First-principles data

When a pair made of zinc at a substitutional site and the nickel interstitial in elemental silicon (Si) (charge -1, spin 1/2, about Cs symmetry, nucleus: Ni with 5 Si at 2.30 to 2.34 Å and 1 Zn at 2.38 Å, part of the defect and with the most spin) is calculated with r2SCAN on HSE06 geometries (remark: not checked against measurements), the quadrupole coupling eQVzz/h of ⁶¹Ni is 1.44 MHz.